Computed values

Crystal & Symmetry & System & Method & Result \\
\hline
NaInS2 & R-3m & - & a fit to the RPA's screening (on r²SCAN's bands) & screening parameter μ 1.24 Å⁻¹ \\
Sc2TiCoPd8 & #123 & double counting: fixed, bands: pbesol, kelvin: 600 & PBEsol+DMFT at 600 K with a fixed double counting, paramagnetic & calculated paramagnetic-phase band gap from dynamical mean-field theory 0.0 eV \\